Computed values

formula; symmetry; system; functional; remark; result
MgO; Fm-3m; Sc on Mg's site next to a vacancy of O, charge 0, spin 1/2, about C2v symmetry, nucleus: O with 6 Mg at 2.09 to 2.13 Å, 3.61 Å from the atom with the most spin, mean of 4 alike; DD-PBE0 on HSE06 geometries; -; "¹⁷O A_iso -9.64 MHz; ¹⁷O dipolar hyperfine coupling T (A∥ = a_iso + 2T) -1.21 MHz; ¹⁷O CQ -0.09 MHz; site spin magnetisation (Voronoi-cell integration) 0.008 electrons"
β-PbF2(111) surface; -; reaction Pb(NMe2)* + F* + HNMe2(g) → Pb(NMe2)2* + HF(g) at a top Pb atom (originally bonded to 7 F), 1.35 nm² cell; rev-vdW-DF2//r²SCAN+rVV10; "not checked against measurements; may include a rearrangement of the surface"; ligand-uptake reaction energy 1.43 eV
reaction SiH3Cl* → SiH2Cl* + H* on Si-terminated MnP-type RhSi(011) (axes b < a < c) precovered with 4.4 CH2CHCH2 per nm²; -; 1.58 nm² cell; rev-vdW-DF2; "this method missed its lab check on clean surfaces' barriers; an adsorbed state may be short-lived; the layer rearranges into a higher form than its reference, and a lower one may exist; DFT didn't follow the whole path"; forward barrier Ea,fwd, referenced to the adsorbed reactant 0.82 eV
gas-phase reaction HfCpCl3 + Si(NH2)(OSiH3)3 → Hf(NHSi(OSiH3)3)CpCl2 + HCl; -; "second reactant: a molecular model of an amino group on oxide; surface modeled: silicon oxynitride"; transition-state theory with Eckart tunneling on PW6B95-D3(BJ)//ωB97X-D3(BJ); "not checked against measurements; another of the model's groups binds in the highest saddle, which may lie too low"; "log10 k_HPL at 100 °C (k in cm³/molecule/s) -22.6; log10 k_HPL at 200 °C (k in cm³/molecule/s) -21.8; log10 k_HPL at 300 °C (k in cm³/molecule/s) -21.3; log10 k_HPL at 400 °C (k in cm³/molecule/s) -20.9"
CF2 adsorbed on bare NiO(100); -; coverage 0.73 per nm², intact; RPBE-D3//r²SCAN+rVV10; "not checked against measurements; no Hubbard U"; Ead (negative values indicate attraction to the surface) -1.45 eV
hexagonal wurtzite ZnO(0001) surface hydroxylated with 5.6 bridge-bonded OH per nm²; -; reaction OH* + phenol → OPh* + H2O (surface group's replacement), 1.08 nm² cell; rev-vdW-DF2//r²SCAN+rVV10; "not checked against measurements; the polar slab has an unscreened field; the product isn't quite the equation's"; "overall reaction energy, from separated reactants to separated products -0.36 eV; energy change from separated reactants to products still adsorbed on the surface -1.63 eV; E_des (product) 1.27 eV"
exchange reaction RuOF4(g) + TiCl4(g) → RuOClF3(g) + TiCl3F(g); -; -; ωB97M-V//ωB97X-D3(BJ); not checked against measurements; "enthalpy of reaction at 298 K -64.3 kJ/mol; reaction free energy ΔG at 100 °C and 1 bar -72.9 kJ/mol; reaction free energy ΔG at 200 °C and 1 bar -75.4 kJ/mol; reaction free energy ΔG at 300 °C and 1 bar -77.9 kJ/mol; reaction free energy ΔG at 400 °C and 1 bar -80.4 kJ/mol"
one Re atom on free-standing monolayer 1T-HfSe2 with one Se vacancy in the upper face; -; -; RPBE on r²SCAN+rVV10 geometries; not checked against measurements; "through-sheet diffusion barrier from above, starting at the landing site 1.12 eV; ΔE‡ for upward passage through the sheet, relative to the landing site on the lower face 1.35 eV"
amorphous multicomponent oxide with In, Ga and Zn cations in a mole ratio of 5:1:6; -; "Zn atom (bonded to 4 O; to 5 O without the defect; 3.58 Å from the defect) at interstitial H (charge -1; as a hydroxyl; nearest metals Zn at 2.3 Å, In at 2.5 Å, Ga at 2.8 Å, In at 3.0 Å and Zn at 3.2 Å)"; LAK on r²SCAN geometries; "such values missed their lab check; a learned potential made the glass; it may ionize in a larger cell; metals trap two of the electrons, and in HSE06 such forms are almost never as stable as charge +1; includes a lasting rearrangement of the glass; the sign means little, as η is near 1"; ⁶⁷Zn quadrupole coupling constant (C_Q) 20.4 MHz
cleavage of the B–N bond between B(NH2)2 and NHB(NH2)2 by HF and H3O⁺ (aq), cluster model of BN; -; 3 further explicit waters, etchant at 1 mol/L, its parts already together, associative path; ωB97M-V/C-PCM//B3LYP-D4; "this method missed its lab check; probably overstates the barrier, as another protonated group would leave first"; "overall free-energy barrier ΔG‡ (25 °C, largest climb from the reactants or any earlier minimum) 77.4 kJ/mol; log10 of the per-bond transition state theory rate in s⁻¹ at 25 °C with 1 M preformed etchant complex -0.8"
hexacoordinate site on the (01-12) face of GaF3; -; reaction Ga(Me2amd)2* + F* + H(Me2amd)(g) → Ga(Me2amd)3* + HF(g) (Me2amd = N,N'-dimethylacetamidinate) at a top Ga atom (originally bonded to 6 F), 2.01 nm² cell; HSE06-D3(BJ)//r²SCAN+rVV10; "not checked against measurements; a state may be metastable"; ligand-uptake reaction energy 0.93 eV
splitting of surface-bound AlCl3 into surface-bound AlCl2 and Cl on the Al/Sc-terminated (111) face of Al3Sc already carrying 5.2 adsorbed iodine atoms per square nanometer; -; 1.16 nm² cell; optB88-vdW//rev-vdW-DF2; "the same calculation in rev-vdW-DF2 missed its lab check on clean surfaces' barriers; the saddle has no imaginary mode on a rigid slab; the layer rearranges into a higher form than its reference, and a lower one may exist; it binds differently on the clean surface"; ETS(covered) − ETS(clean), both relative to the gas phase 1.07 eV